Simulation summary

clean NiSi(010) surface (indexed in Pnma with b as the shortest axis), surface Si atom (bonded to 4 Ni and Si, and to S of the adsorbate; level with the adsorbate-free surface's top heavy atom) beside intact adsorbed SOCl2, coverage 0.89 per nm² by RPBE ΔSCF on r²SCAN+rVV10 geometries (remark: its lab check passed, but had no case like this; the thin slab distorts; the surface is metastable, as it has a lower form; at best metastable, as a reacted form is lower) → Si 2p3/2 BE (vs. EF, one-point calibration to experiment) 99.69 eV, Si 2p3/2 core-level shift with respect to the substrate line 0.01 eV
In-Ga-Zn oxide (amorphous, 1:3:6 metal atomic ratio), Ga atom (neighbours O at 1.85, 1.86 and 1.86 Å; nearest metal Zn at 2.72 Å; 1.78 Å from the defect) with the most spin in its sphere at an O vacancy (charge +1; the missing O was bonded to 1 Ga and 2 Zn; nearest metals Zn at 1.6 Å, Ga at 1.8 Å, Zn at 2.4 Å, Zn at 2.6 Å and Ga at 2.8 Å) by LAK on r²SCAN geometries (remark: not checked against measurements; a learned potential made the glass; the isotropic part lacks core polarization; this form is never the stable one in HSE06) → A_iso(⁶⁹Ga) 1764 MHz, ⁶⁹Ga principal hyperfine coupling (smallest in magnitude) 1687 MHz, ⁶⁹Ga HFC tensor principal value of intermediate magnitude 1688 MHz, ⁶⁹Ga HFC tensor principal value of greatest magnitude 1918 MHz
gaseous TiCl(OMe)2⁻, triplet, anion of: chlorodimethoxotitanium by r²SCAN-D4//ωB97X-D3(BJ) (remark: the singlet is spin-contaminated, so the true gap may differ much; a ground state's spin is unsure) → relative electronic energy of the singlet (triplet = 0) 0.03 eV
gaseous CoMe(CO)4⁺, doublet, cation of: tetracarbonyl(methyl)cobalt by ωB97X-D3(BJ) → net atomic charge of cobalt in the Hirshfeld scheme 0.14 e, q_Hirshfeld(CH₃) 0.02 e, lowest carbonyl ligand Hirshfeld charge q(CO) 0.20 e, most positive stockholder (Hirshfeld) charge on a single carbon monoxide ligand 0.22 e, Hirshfeld atomic spin population of cobalt 1.02, Hirshfeld spin population on the methyl ligand -0.08
gaseous NMe3, name: trimethylamine by ωB97M-V//ωB97X-D3(BJ) → nitrogen 2p content of the orbital vacated by vertical electron removal 67 %, hydrogen 1s content of the orbital vacated by vertical electron removal 23 %, carbon 2p content of the orbital vacated by vertical electron removal 4 %, nitrogen 2s content of the orbital vacated by vertical electron removal 4 %, root-mean-square orbital radius r_rms of the electron removed by vertical ionization 1.5 Å
gaseous Cu(OH)(dmap), name: (1-dimethylamino-2-propoxo)(hydroxo)copper by ωB97M-V//ωB97X-D3(BJ) → anion energy change on relaxation from the neutral geometry (with rearrangement) -0.74 eV
bond scission of adsorbed MoO(OH)Cl2 that gives MoO2Cl2* and H* on molybdenum (110) by r²SCAN+rVV10//rev-vdW-DF2 (remark: the same calculation in rev-vdW-DF2 missed its lab check) → Ea from the adsorbed reactant 0.56 eV
gas-phase reaction ZnCl(OiPr) → ZnCl + OiPr by a collision-limit estimate on r²SCAN-D4//PBE0-D3(BJ) (remark: not checked against measurements) → upper-bound log10 k(p→∞) at 200 °C, with k in s⁻¹ -18.4, upper-bound log10 k(p→∞) at 300 °C, with k in s⁻¹ -11.9, upper-bound log10 k(p→∞) at 400 °C, with k in s⁻¹ -7.4
aqueous [Ti(HCO3)(OH)3(H2O)2], octahedral, singlet, ligand bound by 1 O, protonated at O; ligand, in any protonation state: carbonate by ωB97M-V/SMD//B3LYP-D4 with 12 explicit outer waters → total IAO charge of the explicit outer hydration shell 0.26 e
amorphous InGaZnO4 (a-InGaZnO4), O atom (bonded to 1 In, 1 Ga and 1 Zn; 2.78 Å from the defect) at interstitial H (charge -1; as a hydroxyl; nearest metals Ga at 2.5 Å, In at 2.7 Å, In at 2.9 Å, In at 2.9 Å and Zn at 3.0 Å) by r²SCAN (remark: such values missed their lab check; a learned potential made the glass; it may ionize in a larger cell; metals trap two of the electrons, and in HSE06 such forms are almost never as stable as charge +1; includes a lasting rearrangement of the glass) → electric quadrupole coupling constant C_Q of the O-17 nucleus 4.66 MHz, η (EFG) 0.19
Sn-N bond breaking by aqueous HCl etchant on surface-oxidized Sn nitride (surface cluster model Sn(OH)3-NHSn(OH)3), 3 further explicit waters, etchant at 1 mol/L, its parts already together, a path on which the metal first binds the new group by B3LYP-D4/C-PCM (remark: this method missed its lab check; the metal has fewer neighbors than in many solids, so may react far more easily than its film; the metal may hold too few waters; ωB97M-V's barriers on metals are below measured ones; forms with a further bridge, which can be much lower, were left out) → Gibbs free energy increase at 25 °C between the two points that define the ωB97M-V barrier 54.6 kJ/mol
the gas-phase dissociative electron attachment e⁻ + Si(CF3)F2 → Si(CF3)F⁻ + F by ωB97M-V//ωB97X-D3(BJ) (remark: not checked against measurements) → thermochemical onset at 0 K 3.55 eV
W in place of one Si atom in the top plane of the Si-terminated NiSi2(111) surface, W relaxes off the site by RPBE on rescaled rev-vdW-DF2 geometries (remark: the same calculation in rev-vdW-DF2 missed its lab check on pure metals) → E_f(W_Si) with respect to solid W and Si 0.89 eV, segregation energy relative to the equivalent site 4.6 Å below the surface (negative if this site is favored) -0.46 eV
native oxide of molybdenum, modeled as amorphous MoO3 with 4.1 OH per nm², reaction Mo(NtBu)2(NMe2)2 → Mo(NtBu)2(NMe2)* + NMe2* (Mo(NtBu)2(NMe2)2 = bis(tert-butylimido)bis(dimethylamido)molybdenum), 1.46 nm² cell by r²SCAN+rVV10 (remark: this method missed its lab check on barriers; an electron probably moves on adsorption; from a constrained structure, not a true saddle; one patch of a glass that a learned potential made; the adsorbed molecule is an ion) → activation barrier from the adsorbed state 0.82 eV
clean NiAl(110) slab, C atom (bonded to O and Co, and to Ni of the surface) of intact adsorbed Co(CO)3(NO), coverage 1.08 per nm² by r²SCAN ΔSCF on r²SCAN+rVV10 geometries (remark: its lab check passed, but had no case like this) → C 1s BE (vs. EF, one-point calibration to experiment) 285.75 eV
β-silicon nitride (P63/m, hexagonal), complex formed by a phosphorus dopant on a silicon site and a magnesium dopant on a silicon site, charge 0, C1 symmetry, atom: the defect's P, with 4 N as neighbours by r²SCAN → ωE (stiffest axis, all other atoms clamped) 737 cm⁻¹, single-atom vibrational frequency along the axis of intermediate stiffness with all other atoms frozen 613 cm⁻¹, Einstein-oscillator wavenumber ν̃_E for one atom vibrating along its axis of smallest force constant in an otherwise rigid lattice 563 cm⁻¹
HZO (Pc, monoclinic), complex formed by an oxygen interstitial and an oxygen interstitial, polar orthorhombic phase, Hf and Zr in alternate (001) planes, charge +1, spin 1/2, about C1 symmetry, nucleus: O with 2 Hf at 2.04 to 2.15 Å and 1 Zr at 2.19 Å, 2.44 Å from the atom with the most spin by HSE (remark: this charge is never the stable one) → local p-channel spin population (PAW-sphere projection) 0.046 electrons
otherwise H-covered Ge(110), reaction Ge2H6(g) → GeH3* + GeH3* (dissociative adsorption) at two bonded surface atoms (bare Ge and bare Ge), 1.36 nm² cell by rev-vdW-DF2//r²SCAN+rVV10 (remark: not checked against measurements; other bonds change too; the product isn't quite the equation's) → overall reaction energy, from the separated reactants to the product -0.26 eV
Al2O3-covered, cation-terminated In0.5Ga0.5As(001), Ga atom (bonded to 1 O at 1.80 Å and 2 As at 2.42 to 2.50 Å; 0.0 Å from the defect's centre; 0.9 Å into the In0.5Ga0.5As from the interface) at a Ga dangling bond (backed by two As and one O) (charge +1; 0.9 Å into the In0.5Ga0.5As from the interface) in a stack by HSE (remark: one small model of the interface; the alloy is an ordered stand-in) → ground-state IAO charge of Ga 0.62 e
In-Ga-Zn oxide (amorphous, 4:1:1 metal atomic ratio), In atom (bonded to 5 O; 2.74 Å from the defect) at interstitial H (charge -1; as a hydroxyl; nearest metals Ga at 2.3 Å, In at 2.4 Å, In at 2.6 Å, Zn at 2.7 Å and In at 2.7 Å) by LAK on r²SCAN geometries (remark: such values missed their lab check, which had only other elements; a learned potential made the glass; metals trap two of the electrons, and in HSE06 such forms are almost never as stable as charge +1) → quadrupole coupling constant C_Q of ¹¹⁵In -200 MHz
reaction Ru(C2H5)Cp(CO)2* + H* → RuCp(CO)2* + C2H6* on Ru(0001) precovered with 10.1 H per nm², 1.59 nm² cell by RPBE//rev-vdW-DF2 (remark: the barrier may be too high, as the path starts above the reactants' lowest state; the search may have missed a lower arrangement of the layer) → activation energy relative to the separately adsorbed reactants 1.12 eV
gaseous PF3, name: phosphorus trifluoride by r²SCAN-D4//ωB97X-D3(BJ) (remark: not checked against measurements) → adiabatic IP 11.02 eV
aqueous acid–base equilibrium C3H8NO2S⁺ ⇌ H⁺ + C3H7NO2S, ligand, in any protonation state: L-cysteinate by r²SCAN-D4/SMD//B3LYP-D4 with no outer waters and a literature proton hydration energy (remark: the same calculation in ωB97M-V/SMD missed its lab check; the method's mean absolute error on like measurements is 3.4 log units) → acidity constant pK_a at 25 °C 0.8
the reaction Co(EtCp)* + O* → Co* + cyclo[C(CH2CH3)(O)CHCHCHCH]* on Co(0001) by optB88-vdW//rev-vdW-DF2 (remark: the same calculation in rev-vdW-DF2 missed its lab check; a lower path, on which other bonds change too, may exist) → activation energy relative to the separately adsorbed reactants 2.12 eV